When Bi on Al's site in GaAl7N8 (Cm) (an ordered alloy, on the 4b site with 4 N neighbours at a mean 1.89 Å) is calculated with DFT-r2SCAN, the minimum Bi–N interatomic distance in charge state -1 is 2.25 Å, the off-center displacement of Bi (charge state -1) is 0.29 Å, the minimum Bi–N interatomic distance in charge state -2 is 2.28 Å and the off-center displacement of Bi (charge state -2) is 0.37 Å.